potassium copper bismuth bromide K2CuBiBr6 (space group #225)
functional: RPBE
electron band mass: 0.30 m0